Calculated properties

rev-vdW-DF2 run on the reaction AlH(CH3)2* → Al(CH3)2* + H* on Al/Ni-terminated NiAl(110) precovered with 22.4 Ni per nm², 0.94 nm² cell (remark: this method missed its lab check on clean surfaces' barriers) finished: energy of the transition state relative to the gas-phase reactant = -2.63 eV, energy of the transition state less that on the clean surface, both relative to the gas = -0.92 eV
r2SCAN on r2SCAN+rVV10 geometries run on silicon-rich hydrogenated amorphous silicon nitride (SiN:H) with 13% H (modelled as Si52N56H16), one He atom, at one cell's lowest site, centred 2.14 Å from the nearest atom of the undisturbed glass, closest contact He to H 2.16 Å (remark: not checked against measurements; the glass is a bond-switching model) finished: solution energy (from the free gas, negative if bound) = 0.10 eV
DD-PBE0 run on oxygen vacancy in amorphous indium–hafnium–zinc oxide (In:Hf:Zn atomic ratio 3:1:2) (remark: a learned potential made the glass; not checked against measurements; some of its traps are shallow in r2SCAN, and may ionise in a larger cell; leaves out sites that trap nothing; at some sites another trap is over 1 eV lower) finished: standard deviation over sites of the transition level (+2/0) = 0.52 eV, standard deviation over sites of the transition level (+2/0, after any downhill hop at each charge) = 0.44 eV, standard deviation over sites of the transition level (+2/0, with both charges kept at one site) = 0.39 eV
r2SCAN run on non-crystalline In-Ga oxide of metal composition In:Ga = 1:5, O atom (bonded to 3 Ga; 2.46 Å from the defect) at interstitial H (charge -1; as a hydroxyl; nearest metals Ga at 2.4 Å, Ga at 2.6 Å, Ga at 2.7 Å, Ga at 2.7 Å and Ga at 2.8 Å) (remark: such values missed their lab check; a learned potential made the glass; metals trap two of the electrons, and in HSE06 such forms are almost never as stable as charge +1) finished: quadrupole coupling C_Q of ¹⁷O = 4.94 MHz, field-gradient asymmetry η = 0.54
DD-PBE0 on HSE06 geometries run on baddeleyite (zirconia), Ru-for-Zr substitution, charge 0, spin 1, about C1 symmetry, nucleus: Zr with 7 O at 2.05 to 2.26 Å, 3.17 Å from the atom with the most spin (remark: hardly checked against measurements for such a metal; the isotropic part is numerically unsure by about 3 MHz; the isotropic part lacks core polarization) finished: isotropic ⁹¹Zr hyperfine coupling a = -10.8 MHz
r2SCAN run on amorphous multicomponent oxide with In, Ga and Zn cations in a mole ratio of 2:1:1, In atom (bonded to 5 O; 2.64 Å from the defect) at an O vacancy with one H 3.7 Å away (charge -1; as H on metal; the missing O was bonded to 1 In, 1 Ga and 1 Zn; the metals nearest to the vacant site are In at 2.2 Å, In at 2.6 Å, Ga at 3.3 Å, Zn at 3.6 Å and Ga at 3.8 Å) (remark: not checked against measurements; a learned potential made the glass; it may ionize in a larger cell; metals trap two of the electrons, and in HSE06 such forms are almost never as stable as charge +1; includes a lasting rearrangement of the glass; without the cell's charged background, about 0.2 eV higher per unit of positive charge; with the core hole its sign may differ) finished: initial-state In 1s binding-energy shift (relative to its element's mean in the defect-free film) = 0.06 eV, initial-state In 1s binding-energy shift (relative to the same atom without the defect) = 0.27 eV
HSE06 run on interstitial Ti near the interface of SiO2 on Si(001) (model 2), 1.0 Å into the Si from interface 1, bonded to 3 O + 1 Si at charge +2, bonded to 3 O + 1 Si at charge -1 (remark: one site in one model; a metastable level; includes rebonding) finished: mass-weighted displacement ΔQ between the charge states (+1/0) = 12.2 amu^½ Å
HSE06 run on cubic Y2O3 in Ia-3, interstitial Sn, in the lowest form on its migration path (remark: not checked against measurements) finished: relaxation volume (charge +4, Fermi level at the valence band top) = 15.2 Å³, relaxation volume (charge +4, Fermi level at the conduction band bottom) = 33.8 Å³